{"compound": "Ga7P3Bi2Sb2", "space_group": "R3m", "system": "lattice parameters set to In7P3Bi2Sb2 values", "method": "r²SCAN", "mean distance to the nearest neighbour [Å]": 2.643, "mean distance from the Ga site to its 4 nearest neighbours [Å]": 2.748}
{"compound": "CdZn3S3Se", "space_group": "R3m", "system": "lattice parameters set to MgZn3S3Se values", "method": "r²SCAN", "remark": "without LO-TO splitting", "highest zone-center phonon [cm⁻¹]": 352}
{"compound": "barium peroxide", "space_group": "Pa-3", "method": "HSE06", "computed smallest direct gap [eV]": 4.413}
{"compound": "Sc2O2IBr", "space_group": "C2/m", "method": "HSE06+D3(BJ)", "remark": "doubtful: the cell and its end members may not have kept one structure", "energy of mixing from ScOI and ScOBr in the C2/m structure [meV/atom]": 16.01}
{"compound": "InGa5As6", "space_group": "P31m", "system": "-3% [11-20] uniaxial strain", "method": "GFN1-xTB (tight binding)", "energy relative to the unstrained cell [meV/atom]": 5.447, "uniaxial stress, positive in tension [GPa]": -2.405}
{"compound": "NiAs-type AlAs", "space_group": "P63/mmc", "system": "+2% uniaxial strain along [0001], other dimensions held", "method": "LDA", "density of states within about 0.2 eV of the Fermi level [states/eV per atom]": 0.228, "mean Fermi velocity [10⁵ m/s]": 6.234, "energy relative to the unstrained cell [meV/atom]": 3.404, "uniaxial stress, positive in tension [GPa]": 2.974}
{"compound": "PbGe2Si7", "space_group": "R3m", "method": "PBEsol", "volume [Å³ per atom]": 22}
{"compound": "Na6OTe2", "space_group": "P-3m1", "method": "PBEsol", "mean electronic relative permittivity": 5.108, "mean lattice thermal conductivity at 300 K [W/(m K)]": 1.021, "lattice thermal conductivity across the c axis at 300 K [W/(m K)]": 0.927, "lattice thermal conductivity along the c axis at 300 K [W/(m K)]": 1.208, "mean lattice thermal conductivity at 300 K with a single isotope of each element [W/(m K)]": 1.023, "long-wavelength refractive index (mean over directions)": 2.260}
{"compound": "MoVSi", "space_group": "P4/nmm", "method": "r²SCAN", "density of states within about 0.2 eV of the Fermi level [states/eV per atom]": 0.606, "Drude plasma energy (mean over directions) [eV]": 3.664, "Drude plasma energy (in the basal plane) [eV]": 4.195, "Drude plasma energy (along c) [eV]": 2.255, "resistivity times mean free path, ρλ (mean over directions) [10⁻¹⁶ Ω m²]": 13.92, "resistivity times mean free path, ρλ (in the basal plane) [10⁻¹⁶ Ω m²]": 10.79}
{"compound": "K2NaRhI4Br2", "space_group": "C2/m", "method": "r²SCAN", "electron effective mass [electron masses]": 0.93}
{"compound": "InB4AsSb4", "space_group": "R3m", "method": "BEEF-vdW", "density of states within about 0.2 eV of the Fermi level [states/eV per atom]": 0.237}
{"compound": "Cd2Zn3S2Se3", "space_group": "Imm2", "method": "r²SCAN", "volume [Å³ per atom]": 24}
{"compound": "Sc2SnC", "space_group": "R-3m", "method": "SevenNet-0 (machine-learned potential)", "elastic constant C44 [GPa]": 29.05, "Poisson's ratio (Hill average)": 0.325, "longitudinal speed of sound in a polycrystal [km/s]": 5.162, "transverse speed of sound in a polycrystal [km/s]": 2.631, "elastic Debye temperature [K]": 332.2}
{"compound": "Sc2SbSe", "space_group": "R3m", "method": "PBEsol", "volume [Å³ per atom]": 22}
{"compound": "K2TlAsI6", "space_group": "R3", "method": "PBEsol", "remark": "without LO-TO splitting", "highest zone-center phonon [cm⁻¹]": 138}
{"compound": "Zn6S3Se2Te", "space_group": "P-4m2", "method": "PBEsol", "elastic constant C33 [GPa]": 91.65, "elastic constant C44 [GPa]": 40.19, "Poisson's ratio (Hill average)": 0.307, "longitudinal speed of sound in a polycrystal [km/s]": 4.668, "transverse speed of sound in a polycrystal [km/s]": 2.464, "elastic Debye temperature [K]": 294.6}
{"compound": "chalcopyrite zinc tin arsenide", "system": "-0.8% [001] uniaxial strain", "method": "evGW0@r2SCAN", "computed band gap [eV]": 0.6, "experiment": "unstrained ZnSnAs2 (chalcopyrite, I-42d): band gap 0.73 eV (300 K)"}
{"compound": "Hf4Pd", "space_group": "I4/mmm", "system": "lattice parameters set to Ti4Pd values", "method": "PET-MAD-S 1.6 (machine-learned potential)", "lowest optical phonon at the zone centre (negative if imaginary) [cm⁻¹]": 96.21}
{"compound": "NiGeN2", "space_group": "P63/mmc", "method": "LDA", "remark": "doubtful: it includes the strain energy of another functional's geometry", "formation energy [eV per atom]": 0.3}
{"compound": "Ca2PdSe", "space_group": "R-3m", "method": "PBEsol", "lowest optical phonon at the zone centre (negative if imaginary) [cm⁻¹]": 92.41, "mean lattice thermal conductivity at 300 K [W/(m K)]": 1.709, "lattice thermal conductivity across the c axis at 300 K [W/(m K)]": 1.560, "lattice thermal conductivity along the c axis at 300 K [W/(m K)]": 2.007, "mean lattice thermal conductivity at 300 K with a single isotope of each element [W/(m K)]": 1.728}
{"compound": "MgAgGaSe3", "space_group": "Cm", "method": "PBEsol", "lowest optical phonon at the zone centre (negative if imaginary) [cm⁻¹]": 33.04}
{"compound": "ZrTiTe6", "space_group": "Pm", "method": "HISS", "density of states within about 0.4 eV of the Fermi level [states/eV per atom]": 0.193}
{"compound": "CsKSeS", "space_group": "P3m1", "method": "PET-MAD-S 1.6 (machine-learned potential)", "volume [Å³ per atom]": 38}
{"compound": "YScAg4", "space_group": "C2/m", "system": "under biaxial strain of +1% in the (010) plane", "method": "SevenNet-0 (machine-learned potential)", "volume [Å³ per atom]": 21}
{"compound": "Y2ZrN3", "space_group": "P-3m1", "system": "P = 8 GPa", "method": "PBEsol", "density of states within about 0.2 eV of the Fermi level [states/eV per atom]": 0.183}
{"compound": "KAg2RhF6", "space_group": "R-3", "system": "on the lattice of RbAg2RhF6", "method": "PBEsol", "remark": "without LO-TO splitting", "highest zone-center phonon [cm⁻¹]": 484}
{"compound": "WNb2C3", "space_group": "Amm2", "method": "PBEsol", "density of states within about 0.2 eV of the Fermi level [states/eV per atom]": 0.622, "shear modulus (Hill average) [GPa]": 159.3, "Young's modulus (Hill average) [GPa]": 410.2, "Drude plasma energy (mean over directions) [eV]": 4.383, "resistivity times mean free path, ρλ (mean over directions) [10⁻¹⁶ Ω m²]": 10.04, "Poisson's ratio (Hill average)": 0.288}
{"compound": "NiGaO3", "space_group": "P63/mmc", "method": "r²SCAN", "remark": "without LO-TO splitting", "highest zone-center phonon [cm⁻¹]": 732}
{"compound": "WNb3C4", "space_group": "P-6m2", "method": "PBEsol", "density of states within about 0.2 eV of the Fermi level [states/eV per atom]": 0.718}
{"compound": "CsMg4P2As", "space_group": "P4/mmm", "method": "r²SCAN", "electron effective mass [electron masses]": 0.36}
{"compound": "MgHgC4N4S4", "space_group": "I-4", "method": "TM", "remark": "doubtful: it relaxed to a cell whose proportions differ from the given one's by over 8%", "computed band gap [eV]": 2.5}
{"compound": "Ba2AlTaO6", "space_group": "Fm-3m", "method": "PBEsol", "volume [Å³ per atom]": 13}